{"compound": "Co2ZnSi", "space_group": "P4/mmm", "system": "element: Si, hole: whole", "method": "r2SCAN, with a whole hole", "full-core-hole (FCH) Si 1s photoabsorption cross section at the lowest-energy peak [Mb]": 0.265}